First-principles data

We ran G0W0 with the Wannier-Mott model (from r²SCAN) on triclinic Tl3GeTe3 [P-1] and found that its lowest G₀W₀-BSE excitation energy at Q = 0 is 1.44 eV. When pyrite-type ZnSe2 is calculated with G0W0 with the Wannier-Mott model (from r²SCAN) (remark: with the binding by the Wannier-Mott model), the lowest G₀W₀-BSE excitation energy at Q = 0 is 2.02 eV.